Computed values

Sn2PbSeTe2 (No. 156) by LAK → computed width of the largest electronic gap close to E_F 0.352 eV, computed E_gap (HOMO-LUMO) 0.352 eV
ordered MgS0.5Se0.5 (110) (No. 123), t_film = 8.0 Å by SevenNet-l3i5 (machine-learned potential) → specific surface energy 0.31 J m⁻²